Computed values

| Compound | Method | Remark | Result |
|---|---|---|---|
| R32 Ga7Te10(01-12) on I4/mmm CsAuCl3(112) | r²SCAN+rVV10 | - | separation work 0.642 J/m^2; minimum interfacial distance 2.22 Å; interface dipole barrier -0.855 eV |
| Cr2AlC(0001) (P63/mmc)/Rb2HgO2(110) (I4/mmm) | r²SCAN+rVV10 | this method failed a lab check: work of separation | separation work 2.57 J/m^2 |
| Ni(100) (Fm-3m)/PrCd(100) (Pm-3m) | r²SCAN+rVV10 | - | separation work 3.37 J/m^2; minimum interfacial distance 2.63 Å; junction contact potential 2.17 eV |
| ScAl3(110) (Pm-3m)/Ca3PN(110) (Pm-3m) | r²SCAN+rVV10 | - | minimum interfacial distance 1.84 Å; interface dipole barrier 3.00 eV |
| Ca2Si(011) (Pnma)/BaF2(110) (Fm-3m) | r²SCAN+rVV10 | - | separation work 1.05 J/m^2; minimum interfacial distance 2.25 Å; interface dipole barrier 1.76 eV |
| single-layer SnSe2 on an Ag(111) electrode | r²SCAN+rVV10 | - | work per unit area to rigidly separate the interface 1.09 J/m^2; interfacial spacing 2.39 Å; contact work function 4.48 eV; vacuum level shift on adding the 2D layer 0.523 eV |
| CaNb2O4(100) (Pbcm)/BaSnO3(100) (Pm-3m) | r²SCAN+rVV10 | - | separation work 2.07 J/m^2; minimum interfacial distance 2.05 Å; interface dipole barrier -0.593 eV |
| MoS2/MoSTe vdW heterojunction | r²SCAN+rVV10 with HSE06 band edges | - | band offset CBM(MoS2) − CBM(MoSTe) -0.806 eV |